According to harmonic transition-state theory on RPBE//rev-vdW-DF2, the bimolecular surface reaction of MoF₆ and BH₂ adsorbates to MoF₅ and BH₂F adsorbates on the (111) face of molybdenum (remark: the path may rise further; only an estimate, as no saddle converged) has a log10(k_f/s⁻¹) at 200 °C, per site at unit coverages of 3.6, a log10(k_f/s⁻¹) at 300 °C, per site at unit coverages of 4.9, a log10(k_f/s⁻¹) at 400 °C, per site at unit coverages of 5.9 and a base-10 logarithm of the per-site reverse rate constant in s⁻¹ at 300 °C and unit coverages of 0.0.
According to harmonic transition-state theory on r2SCAN+rVV10//rev-vdW-DF2, the reaction Hf(MeCp)2(NH2)* + H* → Hf(MeCp)(NH2)* + MeCpH* on Hf/N-terminated HfN(100) (MeCpH: 1-methylcyclopentadiene) (remark: the same calculation in rev-vdW-DF2 missed its lab check on barriers; the saddle is only one stage's, and another may be higher; DFT didn't follow the whole path) has a log10(k_f/s⁻¹) at 200 °C, per site at unit coverages of -1.6, a log10(k_f/s⁻¹) at 300 °C, per site at unit coverages of 1.0, a log10(k_f/s⁻¹) at 400 °C, per site at unit coverages of 2.8 and a base-10 logarithm of the per-site reverse rate constant in s⁻¹ at 300 °C and unit coverages of 1.3.
According to harmonic transition-state theory on RPBE//rev-vdW-DF2, Si₃H₈* dissociation to SiH₃SiH₂SiH₂* + H* over Si-precovered, Si-terminated NiSi₂(111) (15.6 adatoms/nm²) (slab area 1.15 × 10⁻¹⁴ cm² per cell) (remark: the reactant is unbound in this method, so this means little) has a log₁₀ of the forward rate constant k_f (s⁻¹) at 200 °C of 3.0, a log₁₀ of the forward rate constant k_f (s⁻¹) at 300 °C of 4.5 and a log₁₀ of the forward rate constant k_f (s⁻¹) at 400 °C of 5.6.
At the harmonic transition-state theory on rev-vdW-DF2 level, the reaction CCHCHCHCCHCHC* → CHCHCHC* + CCHCHC* on Rh(111) precovered with 6.0 O per nm² (1.01 nm² cell) (remark: this method missed its lab check on clean surfaces' barriers; the layer rearranges into a higher form than its reference, and a lower one may exist) shows a log₁₀ of the forward rate constant k_f (s⁻¹) at 200 °C of 1.3, a log₁₀ of the forward rate constant k_f (s⁻¹) at 300 °C of 3.4 and a log₁₀ of the forward rate constant k_f (s⁻¹) at 400 °C of 4.9.